Computed values

With optPBE-vdW, we obtain for TaMn(110) (space group Pm-3m) (thickness t = 8.6 Å) a magnetic moment per atom of 0.33 Bohr magnetons per atom.